{"formula": "AlSnS2", "sg": "I4/mcm, tetragonal", "xc": "PET-OMat-S (machine-learned potential)", "E_f [eV atom⁻¹]": -0.73}